Calculated properties

r2SCAN+rVV10 gives the Sb(0001) (R$\bar{3}$m)/HfZrO$_4$(001) (P2$_1$) [ferroelectric hafnia (100)] interface (remark: this method failed a lab check: work of separation) an interfacial work of separation of 0.39 J m⁻².

r2SCAN gives crystalline Zr$_3$ScN$_4$ on a ZrO$_2$ substrate, with 2 O/nm² at the interface (remark: a learned potential made the glass) a metal work function after separation from the dielectric of 4.653 eV and an unrelaxed work of separation of 4.246 J m⁻².

r2SCAN with HSE06 band edges predicts that the interface between Os and diamond(111) (remark: this method failed its lab check) has a barrier height Φ$_{Bn}$ of 4.64 eV and a barrier height Φ$_{Bp}$ of 0.66 eV.

r2SCAN+rVV10 with HSE06 band edges predicts that a PtSeTe/Mo$_{0.5}$W$_{0.5}$S$_2$ van der Waals heterostructure has a CBO (PtSeTe relative to Mo$_{0.5}$W$_{0.5}$S$_2$) of 0.230 eV.

r2SCAN+rVV10 predicts that the WTe$_2$(001) (Pmn2$_1$)/TiRu(110) (Pm$\bar{3}$m) interface has an interfacial work of separation of 1.68 J m⁻², a shortest distance across the interface of 2.53 angstrom and a CPD of -0.16 eV.

r2SCAN+rVV10 with HSE06 band edges predicts that P63mc InN(10-10) on P21/c La2SiO5(010) has a VBO (InN relative to La$_2$SiO$_5$) of 2.07 eV and a CBO (InN relative to La$_2$SiO$_5$) of -3.49 eV.

r2SCAN+rVV10 predicts that the AgInS$_2$(110) (I$\bar{4}$2d)/CdGeAs$_2$(110) (I$\bar{4}$2d) interface has an interfacial work of separation of 1.25 J m⁻², a minimum film–substrate interatomic distance of 2.31 angstrom and a potential step due to the interface dipole of 0.36 eV.

r2SCAN+rVV10 with HSE06 band edges predicts that HgCdTe$_2$(100) (P$\bar{4}$m2) [zincblende (110)] covered by MgCl$_2$(0001) (P$\bar{3}$m1) has a VBO (MgCl$_2$ relative to HgCdTe$_2$) of -3.76 eV and a CBO (MgCl$_2$ relative to HgCdTe$_2$) of 2.81 eV.

r2SCAN+rVV10 predicts that the CuAl(001) (C2/m)/InGaAs$_2$(100) (P$\bar{4}$m2) [zincblende (110)] interface (remark: this method failed a lab check: work of separation) has an interfacial work of separation of 1.72 J m⁻².

r2SCAN predicts that the B$_2$O$_3$/InAlAs$_2$ heterojunction (remark: a learned potential made the glass; this method failed its lab check) has a volumetric mass density of the gate dielectric of 1.553 g cm⁻³ and an ε$_∞$ of the gate dielectric of 1.930.

r2SCAN+rVV10 gives the Ta(110) (Im$\bar{3}$m)/ZrAl$_3$(001) (I4/mmm) interface an interfacial work of separation of 4.07 J m⁻², a shortest distance across the interface of 2.67 angstrom and a CPD of 0.64 eV.

r2SCAN+rVV10 gives the Pt(100) (Fm$\bar{3}$m)/Cu$_2$S(101) (P4$_3$2$_1$2) interface (remark: this method failed a lab check: work of separation) an interfacial work of separation of 2.82 J m⁻².

r2SCAN+rVV10 with HSE06 band edges predicts that Sm$_2$O$_2$S(01$\bar{1}$1) (P$\bar{3}$m1) covered by AlGaN$_2$(100) (Pmc2$_1$) [wurtzite (11-20)] (remark: 4f levels left out) has a VBO (AlGaN$_2$ relative to Sm$_2$O$_2$S) of -0.18 eV and a CBO (AlGaN$_2$ relative to Sm$_2$O$_2$S) of 0.28 eV.

r2SCAN predicts that crystalline Hf on amorphous HfSiO4 (remark: a learned potential made the glass; this method failed its lab check) has a metal gate effective work function of 3.884 eV.

r2SCAN+rVV10 with HSE06 band edges predicts that V$_2$GaC(0001) (P6$_3$/mmc) deposited on YPO$_4$(110) (I4$_1$/amd) (remark: this method failed a lab check: a barrier's change between two metals on one substrate) has a barrier height Φ$_{Bn}$ of 2.46 eV and a barrier height Φ$_{Bp}$ of 5.41 eV.

r2SCAN+rVV10 with HSE06 band edges predicts that NiO(100) (Fm$\bar{3}$m) covered by RuP$_2$(101) (Pnnm) has a VBO (RuP$_2$ relative to NiO) of 1.31 eV and a CBO (RuP$_2$ relative to NiO) of -2.28 eV.

HSE06 predicts that InGaAs$_2$(112) (P$\bar{4}$m2) [zincblende (110)] covered by AlInP$_2$(112) (P$\bar{4}$m2) [zincblende (110)] (remark: not checked against measurements) has a VBO (AlInP$_2$ relative to InGaAs$_2$) of -0.78 eV and a CBO (AlInP$_2$ relative to InGaAs$_2$) of 0.81 eV.

HSE06 gives As-terminated GaAs(001) contacted by Al(001), with hydrogen in an interstitial site at the interface (at a coverage of 1.56 × 10¹⁴ atoms cm⁻²) (remark: an idealized interface; the same calculation in r2SCAN failed its lab check on Si and Ge) an energy to transfer the dopant from the GaAs interior to the interface of -1.88 eV, a solute segregation energy ΔE$_{seg}$ referenced to a bulk-like site in Al of -0.62 eV, a dopant energy in bulk Al relative to bulk GaAs of -1.26 eV and a change in the conduction-band Schottky barrier with dopant segregation (doped − undoped) of 0.01 eV.

r2SCAN predicts that crystalline W$_3$Zr on an Al$_2$O$_3$ substrate (remark: a learned potential made the glass; this method failed its lab check) has a metal gate effective work function of 3.876 eV.

r2SCAN+rVV10 predicts that the NdTe(100) (Fm$\bar{3}$m)/CdSe(10$\bar{1}$0) (P6$_3$mc) interface (remark: this method failed a lab check: work of separation) has an interfacial work of separation of 0.73 J m⁻².

HSE06 + spin-orbit coupling predicts that Al0.5Ga0.5N/AlN on Al0.5Ga0.5N(0001) has a CBO (AlN relative to Al$_{0.5}$Ga$_{0.5}$N) of 0.797 eV, a calculated bandgap of Al$_{0.5}$Ga$_{0.5}$N of 4.297 eV and a calculated bandgap of AlN of 5.356 eV.

r2SCAN+rVV10 gives the Cu(111) (Fm$\bar{3}$m)/TbPO$_4$(100) (I4$_1$/amd) interface (remark: this method failed a lab check: work of separation) an interfacial work of separation of 0.84 J m⁻².

r2SCAN+rVV10 predicts that the Bi$_2$TeO$_6$(010) (Cmce)/CdO(100) (Fm$\bar{3}$m) interface has an interfacial work of separation of 1.31 J m⁻², a shortest distance across the interface of 2.21 angstrom and an interfacial dipole shift of 1.41 eV.

r2SCAN+rVV10 predicts that I4/mmm TiH2(112) on R3c LiNbO3(11-20) has a shortest distance across the interface of 1.85 angstrom and an interfacial dipole shift of -1.34 eV.